Calculated properties

LDA gives NaGe5 (P-421m) (+2% uniaxial strain along [110], other dimensions held) a mean density of states in a window of roughly ±0.4 eV centred on E$_{F}$ of 0.206 states/eV per atom and an applied uniaxial stress (σ > 0 for tension) of 2.641 GPa.
PBEsol gives Ba2Pt5Pd5 (Cmmm) (-2.25% biaxial strain in the (001) plane) a mean density of states in a window of roughly ±0.4 eV centred on E$_{F}$ of 0.719 states/eV per atom, an elastic strain energy of 17.46 meV per atom and an avg. in-plane stress (+ = tension) of -6.608 GPa.
optB88-vdW predicts that ordered LiTa$_{0.5}$Nb$_{0.5}$NCl (P$\bar{6}$m2) has a mean density of states in a window of roughly ±0.4 eV centred on E$_{F}$ of 0.424 states/eV per atom.
LDA predicts that Na8GaNbO8 (C2/m) has a mean density of states in a window of roughly ±0.4 eV centred on E$_{F}$ of 0.257 states/eV per atom.